DFT results

formula & space group & system & theory & result \\
\hline
monoclinic Pd$_{2}$Co$_{2}$Ti$_{3}$As$_{4}$ & Pm & Pt$_{Pd}$ (10-fold site), substituted fraction x = 1/6 & LDA & average DOS within approximately ±0.4 eV of the Fermi level 0.687 states/eV per atom \\
MgZr2Sn & I4/mmm & - & HSEsol & average DOS within approximately ±0.4 eV of the Fermi level 0.501 states/eV per atom \\
tetragonal Sn$_{3}$ZnIr$_{4}$Sr$_{2}$ & P$\bar{4}$m2 & neutral V$_{Ir}$ (site 2 of 3), 30 atoms/cell & HSE06 & average DOS within approximately ±0.4 eV of the Fermi level 0.378 states/eV per atom \\
tetragonal RuSc$_{7}$N$_{8}$ & P4/mmm & well-separated dopants & PBEsol & average DOS within approximately ±0.4 eV of the Fermi level 0.247 states/eV per atom; spin polarization ratio near the Fermi energy -15.54 %; net spin magnetization integrated over the cell 1.544 μB; largest local magnetic moment (spin contribution) 0.503 μB; energy of the pair relative to the two isolated defects 0.556 eV \\
orthorhombic Ga$_{3}$N$_{2}$P & Imm2 & Te$_{P}$, substituted fraction x = 1/5 & PBEsol & average DOS within approximately ±0.4 eV of the Fermi level 0.104 states/eV per atom \\
monoclinic Ru$_{5}$MoW$_{2}$Ta$_{2}$ & P2/m & neutral Mo$_{Ru}$ (next to 6 Ru, 4 Ta and 4 W), 30 atoms/cell & r2SCAN & average DOS within approximately ±0.4 eV of the Fermi level 0.454 states/eV per atom \\
La2Pd3AgP4 & P-4m2 & As substituting for P (site 3 of 3), 25% As & vdW-DF-cx & average DOS within approximately ±0.4 eV of the Fermi level 0.351 states/eV per atom \\
tetragonal In$_{2}$MgSr$_{2}$ & P4/mbm & Sn$_{In}$, substituted fraction x = 1/12 & HSE06 & average DOS within approximately ±0.4 eV of the Fermi level 0.627 states/eV per atom \\